First-principles data

## B2NiO4 (C2/c)
r2SCAN+rVV10 results
magnetization M: 0.00 μ_B/atom

## CdHgLa (P63/mmc)
PBEsol, from the elastic constants results
v_L (polycrystal): 3.14 km s⁻¹
shear-wave speed in the polycrystal: 1.73 km s⁻¹
θ_D from the elastic constants C_ij: 191 K

## BiF5 (C2/c)
r2SCAN+D4 results
formation energy per atom: -1.96 eV per atom

## CuTbZn (Imm2)
r2SCAN results
formation energy per atom: -0.35 eV per atom

## F7SbSr2 (C2/c)
PBE results
magnetization M: 0.00 μ_B/atom

## BaLiS4V (P4/nbm)
PBE results
magnetization M: 0.00 μ_B/atom

## Cs2F6HgZn (R-3m)
r2SCAN results
calculated energy gap: 2.17 eV

## CsSmSn (P4/nmm)
r2SCAN results
remark: 4f moments left out
magnetization M: 0.00 μ_B/atom

## Ba4Mo13N7O14 (Pmna)
r2SCAN results
formation energy per atom: -1.74 eV per atom

## Ag3Co2F7 (C2/m)
r2SCAN+U results
volume per atom: 12.5 Å^3/atom

## LaNO2Ti (P212121)
PBE results
calculated energy gap: 1.72 eV

## Ga2Sc2Te5 (P3m1)
HSE06 results
calculated energy gap: 0.61 eV